Simulation summary

crystal	system	functional	remark	q_min (most negative stable charge) [e]
baddeleyite-type hafnium oxide	complex formed by a calcium-on-hafnium substitution and a tungsten-on-hafnium substitution (Ca(Hf)–W(Hf))	HSE06	shallow levels aren't counted	-3